First-principles data

Task: estimate the HSE06 result for Ba4Y3LuO10 [Cm, No. 8].
Answer: average distance between Lu and its 4 nearest neighbours 2.097 angstrom and average distance between Y and its 4 nearest neighbours 2.206 angstrom